SiWO$_{5}$ (space group Pm) | PBE (remark: doubtful) | hole conductivity effective mass (directional harmonic mean): 3.415 mₑ
InAlPAs (space group R3m), -1.5% biaxial strain in the (0001) plane | AM05 | hole conductivity effective mass (directional harmonic mean): 0.161 mₑ